DFT results

DFT-HSE06 run on GaTi2Zn in P4/mmm, neutral zinc vacancy, 32-atom simulation cell, with respect to the elemental phases (remark: doubtful: it includes the strain energy of another functional's geometry) finished: formation energy E_f = 2.2 eV
DFT-HSE06 run on Rh2Ru in P-3m1, neutral ruthenium vacancy, supercell size: 27 atoms, chemical potential limit: Ru-rich (remark: doubtful: it includes the strain energy of another functional's geometry) finished: formation energy E_f = 2.2 eV